[DFT-PBEsol] trigonal CdF6RbY (P312): lowest optical phonon at the zone centre (negative if imaginary) = 64.42 cm⁻¹, mean electronic relative permittivity = 2.064, long-wavelength refractive index (mean over directions) = 1.437, birefringence (extraordinary less ordinary index) = -0.070
[vdW-DF2] monoclinic Na2O4SbY (P2/m): lowest optical phonon at the zone centre (negative if imaginary) = -143.9 cm⁻¹
[DFT-PBEsol] monoclinic ordered InP0.8Sb0.2 (Cm), +1% [100] uniaxial strain: lowest optical phonon at the zone centre (negative if imaginary) = 40.27 cm⁻¹
[PET-OMat-S (machine-learned potential)] tetragonal Co3In2W (P4/mmm): lowest optical phonon at the zone centre (negative if imaginary) = 73.96 cm⁻¹
[PET-OMat-S (machine-learned potential)] hexagonal CuSi2Y3Zn3 (P-62m): lowest optical phonon at the zone centre (negative if imaginary) = 108.5 cm⁻¹
[PET-OMAD-S (machine-learned potential)] monoclinic AuCuRb2Se2 (C2/m), in the Rb2AuCuTe2 lattice: lowest optical phonon at the zone centre (negative if imaginary) = 27.81 cm⁻¹
[HSE12] PdNi2InSb (P3m1): lowest optical phonon at the zone centre (negative if imaginary) = 91.36 cm⁻¹
[rVV10] Au2BrI (P-421m), +1% uniaxial strain along [110]: lowest optical phonon at the zone centre (negative if imaginary) = 20.59 cm⁻¹
[DFT-PBEsol] rhombohedral ordered Si0.5Ge0.25Sn0.25 (R-3m): lowest optical phonon at the zone centre (negative if imaginary) = 49.80 cm⁻¹
[DFT-PBEsol] monoclinic BiClHg3I2 (Pm), in the Cd3BiClI2 lattice (remark: doubtful): lowest optical phonon at the zone centre (negative if imaginary) = -28.70 cm⁻¹
[MACE-MPA-0 (machine-learned potential)] rhombohedral GeLu2Rh3 (R-3m): lowest optical phonon at the zone centre (negative if imaginary) = 65.32 cm⁻¹
[PET-MAD-S 1.6 (machine-learned potential)] orthorhombic magnesium germanium arsenide (Pna21): lowest optical phonon at the zone centre (negative if imaginary) = 56.45 cm⁻¹
[EAM (force field)] orthorhombic Cu5Pd (Cmmm): lowest optical phonon at the zone centre (negative if imaginary) = 124.2 cm⁻¹
[MACE-MPA-0 (machine-learned potential)] YMn2Ga2C (P4/mmm), -3% uniaxial strain along [100]: lowest optical phonon at the zone centre (negative if imaginary) = -55.26 cm⁻¹
[PET-OMat-S (machine-learned potential)] MnP-type tungsten phosphide: lowest optical phonon at the zone centre (negative if imaginary) = 115.3 cm⁻¹
[DFT (r2SCAN)] monoclinic Au2Cs2KP2Rb (Pm), at 8 gigapascals: lowest optical phonon at the zone centre (negative if imaginary) = 51.27 cm⁻¹
[PET-MAD-S 1.6+D3(BJ) (machine-learned potential)] HgZn3S3Te (R3m), +0.8% uniaxial strain along [1-100]: lowest optical phonon at the zone centre (negative if imaginary) = 16.49 cm⁻¹
[DFT-PBEsol] orthorhombic C3GeSnZr3 (Amm2): lowest optical phonon at the zone centre (negative if imaginary) = 35.43 cm⁻¹
[PET-MAD-S 1.6+D3(BJ) (machine-learned potential)] orthorhombic arsenic trifluoride (Pna21), at 3 gigapascals: lowest optical phonon at the zone centre (negative if imaginary) = 18.14 cm⁻¹
[r²SCAN+rVV10] monoclinic Cl2CuO2Sn2 (C2/m): lowest optical phonon at the zone centre (negative if imaginary) = 28.43 cm⁻¹
[PET-MAD-S 1.6 (machine-learned potential)] cubic CuGaIrPd (F-43m), +2% (001) biaxial strain: lowest optical phonon at the zone centre (negative if imaginary) = 134.1 cm⁻¹
[PET-OMat-S (machine-learned potential)] rhombohedral CuHfMn3Zn (R3m): lowest optical phonon at the zone centre (negative if imaginary) = 92.17 cm⁻¹
[BEEF-vdW] laitakarite (Bi4SSe2): lowest optical phonon at the zone centre (negative if imaginary) = 17.82 cm⁻¹
[DFT-PBEsol] trigonal CdS3TeZn3 (P3m1), at 2 gigapascals: lowest optical phonon at the zone centre (negative if imaginary) = 35.15 cm⁻¹
[DFT (r2SCAN)] rhombohedral MgSe6TeZn6 (R3m): lowest optical phonon at the zone centre (negative if imaginary) = 25.60 cm⁻¹, mean lattice thermal conductivity at 300 K = 9.373 W/(m K), lattice thermal conductivity across the c axis at 300 K = 10.33 W/(m K), lattice thermal conductivity along the c axis at 300 K = 7.462 W/(m K), mean lattice thermal conductivity at 300 K with a single isotope of each element = 9.854 W/(m K)
[GAM] tetragonal Al2Ru (I4/mmm): lowest optical phonon at the zone centre (negative if imaginary) = 278.6 cm⁻¹
[DFT-PBEsol] rhombohedral AsB5PSb3 (R3m), +1.5% (10-10) biaxial strain: lowest optical phonon at the zone centre (negative if imaginary) = 68.78 cm⁻¹
[DFT-PBEsol] tetragonal SbTiZn2 (I-4m2): lowest optical phonon at the zone centre (negative if imaginary) = 92.33 cm⁻¹, resistivity from phonons at 300 K (in the basal plane) = 21.56 μΩ cm, resistivity from phonons at 300 K (along c) = 31.68 μΩ cm, electron-phonon coupling constant λ = 0.285, electrons' mean free path at 300 K = 7.074 nm
[PET-OMat-S (machine-learned potential)] monoclinic PdPtTl (C2/m): lowest optical phonon at the zone centre (negative if imaginary) = 57.13 cm⁻¹
[DFT (r2SCAN)] tetragonal ordered Ti0.5Zr0.5Cu (P4mm), in the HfZrCu2 lattice: lowest optical phonon at the zone centre (negative if imaginary) = 134.7 cm⁻¹
[hybrid DFT (HSE06)] trigonal BIn2P2Sb (P3m1): lowest optical phonon at the zone centre (negative if imaginary) = 30.58 cm⁻¹
[PET-MAD-S 1.6 (machine-learned potential)] TaVS5 (P-1): lowest optical phonon at the zone centre (negative if imaginary) = 70.29 cm⁻¹